Formula, Symmetry, Case, Theory, Calculated smallest direct gap [eV]
ordered Sn0.5Ge0.5, No. 51, "(001) face, H-passivated thin film, t = 12.3 Å", HSE06, 0.569
InSeO3F, No. 2, "(100) face, thickness t = 8.2 Å", HSE06, 4.879